Computed values

According to PBEsol, fully quasi-harmonic, Ac1 Cl1 F4 K2 in #123 has a mean linear thermal expansion at 300 K in the full quasi-harmonic approximation by PBEsol of 55.4 10⁻⁶/K.

According to PBEsol, Ga1 Nb4 Sc1 Si3 in #7 has a mean linear thermal expansion at 300 K in the full quasi-harmonic approximation by PBEsol of 7.2 10⁻⁶/K and a share of the other modes' expansion at 300 K that stiffening modes cancel, by PBEsol of 0.0 %.

According to PBEsol, In1 O1 Pr3 in #221 has a mean linear thermal expansion at 300 K in the full quasi-harmonic approximation by PBEsol of 10.8 10⁻⁶/K and an absolute value of the change of pressure for each kelvin at fixed volume and 300 K by PBEsol of 2.41 MPa/K.

At the PBEsol level, B2 Fe3 Gd1 in #191 shows a mean linear thermal expansion at 300 K in the full quasi-harmonic approximation by PBEsol of 7.3 10⁻⁶/K and a share of the other modes' expansion at 300 K that stiffening modes cancel, by PBEsol of 1 %.